Computed values

The (001) surface of CdBeS2 (I-42d) (ending in Cd (out of CdBe) over 2 S, from the bulk band edges) was studied in hybrid DFT (HSE06), where its ionization energy equals 5.96 eV.

The (100) face of tetragonal In₂MoO₆ (indium molybdenum oxide) (P4₂/mnm) (O-terminated, with 2 O beneath, from the bulk band edges) was studied in DFT (r2SCAN), where its ionization energy equals 7.81 eV.

monoclinic C₄H₈K₂N₄NiO₁₀(111̄) (P2₁/c) (terminated by O (out of CHON), with a half layer of C₂O₂, H₂O₂, KHO₂N, C, CHN (out of CHON) and KHO beneath, from the bulk band edges) was studied in r²SCAN+U+rVV10, where its ionization energy equals 5.22 eV.

The (101̄1) face of rhombohedral La₃MoO₆ (lanthanum molybdenum oxide) (R3̄) (terminated by a half layer of Mo, with O beneath, from the bulk band edges) was studied in r²SCAN+U, where its ionization energy equals 3.76 eV.